Simulation summary

DFT (PBEsol) run on EuPd5 (P6/mmm) finished: formation energy = -0.41 eV/atom
vdW-DF2 run on Co2RuNiCu3 (Fmm2), I4mm configuration, 0% heteroatomic pairs finished: DOS near EF (about ±0.4 eV) = 0.942 states/eV per atom, spin polarisation of the electronic states near the Fermi level = -27.51 %, largest single-site spin moment (m_max) = 1.466 μB
WC run on TaNbVO6 (Cm), up-up-down magnetic order finished: largest single-site spin moment (m_max) = 1.966 μB, energy relative to the ferromagnetically initialized solution = 5.697 meV per V atom
DFT (PBEsol) run on Ga2AlN3 (Cm) finished: directionally averaged hole effective mass (harmonic mean) = 0.519 m₀
vdW-DF3-opt1 run on BiSbP2Te6 (Cm) finished: DOS near EF (about ±0.2 eV) = 0.079 states/eV per atom
DFT (r2SCAN) run on BePb3S4 (P-43m) finished: V/N = 28.8 Å³/atom
LAK run on Y3ScO6 (R-3) (remark: doubtful) finished: directionally averaged hole effective mass (harmonic mean) = 1.600 m₀
DFT (r2SCAN) run on Sn2Ge5Si (Pmm2) finished: a = 4.150 angstrom, b-axis lattice constant = 4.156 angstrom, lattice parameter c = 11.77 angstrom, volumetric mass density = 5.145 g/cm³, mean nearest-neighbour distance = 2.509 angstrom